rev-vdW-DF2 predicts that PbSb2Te4 (space group R-3m) (+4.5% biaxial strain in the (0001) plane) has a volume of 34.5 Å^3/atom.
LDA predicts that InSn5 (space group F222, #22) has a N(E) within ~0.2 eV of E_F of 0.511 states/eV per atom.
GGA-PBE predicts that Sr2HfSnO6 (space group P4/m, #83) (+1.6% uniaxial strain along [100], other dimensions held) has a m_h* (harmonic average over directions) of 1.205 m0, an energy difference ΔE with respect to the unstrained lattice of 2.486 meV/atom and a uniaxial tensile stress (negative in compression) of 3.760 GPa.
r²SCAN predicts that IrCu (space group Cmmm) has a volume of 13.4 Å^3/atom.
GGA-PBE gives Zn3PbSn2P6 (space group P-4m2) (-2.4% biaxial strain in the (100) plane) an energy difference ΔE with respect to the unstrained lattice of 11.62 meV/atom and a direction-averaged in-plane stress σ_ip (positive for tension) of -3.252 GPa.
In experiments on MgGeO3 (R-3), the longitudinal speed of sound is 7.97 km/s (ilmenite structure, polycrystal) and the transverse speed of sound is 4.21 km/s (ilmenite structure, polycrystal). r2SCAN+rVV10 predicts that ilmenite-type MgGeO3 (space group R-3) has an elastic tensor component C33 of 318.1 GPa, an elastic tensor component C44 of 94.90 GPa, a Poisson's ratio (Voigt–Reuss–Hill average) of 0.260, a speed of sound (longitudinal, polycrystalline) of 8.233 km s⁻¹, a polycrystalline transverse sound velocity of 4.688 km s⁻¹ and an elastic-constant Debye temperature T_D of 729.3 K.
PET-OMat-S (machine-learned potential) predicts that Si3CGe2 (space group P3m1) has a heat of formation of 0.32 eV/atom.
GGA-PBE predicts that VPtNi (space group Imm2, #44) (-2.4% biaxial strain in the (010) plane) has a N(E) within ~0.2 eV of E_F of 0.792 states/eV per atom, an average v_F of 3.813 10⁵ m/s, an energy difference ΔE with respect to the unstrained lattice of 12.37 meV/atom and a direction-averaged in-plane stress σ_ip (positive for tension) of -6.752 GPa.
GGA-PBE gives FeRh3AsP2 (space group Pnma, #62) a heat of formation of -0.52 eV/atom.
RPBE predicts that Ge2Si (space group Fm-3m, #225) has a N(E) within ~0.2 eV of E_F of 0.536 states/eV per atom and an average v_F of 10.87 10⁵ m/s.
PW91 predicts that YSc2N3 (space group P-3m1) (+2% uniaxial strain along [0001]) has a lowest optical phonon frequency at Γ (imaginary shown as negative) of 135.8 1/cm.
GGA-PBEsol gives NbZr2O6 (space group I4/mmm, #139) a volume of 10.6 Å^3/atom.
GGA-PBEsol predicts that NaLiSb2F12 (space group R-3m, #166) has a unit cell dimension a of 5.679 Å, a c-axis lattice parameter of 28.69 Å, a ρ_calc of 3.116 g/cm3 and a mean NN distance of 1.935 Å.
GGA-PBEsol predicts that CaPbF4 (space group R-3m, #166) (+2% biaxial strain in the (0001) plane, other dimensions held) has an energy difference ΔE with respect to the unstrained lattice of 4.876 meV/atom and a direction-averaged in-plane stress σ_ip (positive for tension) of 3.142 GPa.
PET-OMat-S (machine-learned potential) gives RuRhAl (space group I4mm, #107) a volume of 13.8 Å^3/atom.
GGA-PBEsol gives scheelite zirconium germanate (+2.25% uniaxial strain along [001], other dimensions held) an electron effective mass m* of 0.82 m0.
GGA-PBEsol gives NbSiC2 (space group P-3m1, #164) a volume of 11.6 Å^3/atom.
GGA-PBEsol predicts that NaAgCl2 (space group P4/mmm) has a unit cell dimension a of 3.892 Å, a c-axis lattice parameter of 5.487 Å, a ρ_calc of 4.031 g/cm3, a mean NN distance of 2.744 Å, a shortest center-to-vertex distance in the Na coordination polyhedron of 2.744 Å and a d_max from Na to its first coordination shell of 2.752 Å.
GGA-PBEsol gives Sn7Ge (space group Cm, #8) a volume of 33.2 Å^3/atom.
LDA predicts that Ba2SnTiO6 (space group Amm2, #38) (remark: doubtful) has a m_h* (harmonic average over directions) of 1.076 m0.
r²SCAN gives Ta3NbN4 (space group C2, #5) (+1.12% shear strain between [010] and [100]) (remark: doubtful) an electron effective mass m* of 0.52 m0.
GGA-PBEsol gives Mg2PtPd (space group Fm-3m) (+1% uniaxial strain along [111]) a calculated energy gap of 0.00 eV.
GGA-PBE gives a 2D sheet of HfVS4 (+1.6% uniaxial strain in its plane, at right angles to a shortest lattice vector, other dimensions held) a mean NN distance of 2.435 Å, a thickness d from the bottommost to the topmost atom of 2.929 Å, a shortest center-to-vertex distance in the Hf coordination polyhedron of 2.521 Å and a d_max from Hf to its first coordination shell of 2.545 Å.
optB88-vdW gives ZnHfO3 (space group R3c, #161) (+3% shear strain between [11-20] and [0001]) an electron effective mass m* of 0.40 m0.
GGA-PBE predicts that Cu3BrI2 (space group Cm, #8) (Cm order) has a calculated energy gap of 0.80 eV.
GGA-PBEsol gives LaPt2GeSi (space group Pmm2, #25) a d_max from Si to its first coordination shell of 2.485 Å.
PET-OMat-S (machine-learned potential) gives Cd2SSe (space group P3m1, #156) (+1.6% biaxial strain in the (10-10) plane) an energy difference ΔE with respect to the unstrained lattice of 3.149 meV/atom and a direction-averaged in-plane stress σ_ip (positive for tension) of 1.123 GPa.
AM05 gives a 2D sheet of ScSbS3 a calculated minimum direct band gap of 1.829 eV.
GGA-PBEsol predicts that ThRh2 (space group P63/mmc, #194) has a calculated energy gap of 0.00 eV.
GGA-PBEsol predicts that a 2D sheet of LiAlCl4 (lithium tetrachloroaluminate) has a calculated minimum direct band gap of 4.662 eV.
GGA-PBE gives CuAl3 (space group R-3m, #166) (remark: doubtful) an average v_F of 10.17 10⁵ m/s.
GGA-PBEsol predicts that TlInI2 (space group P4/mmm, #123) has a heat of formation of -0.63 eV/atom.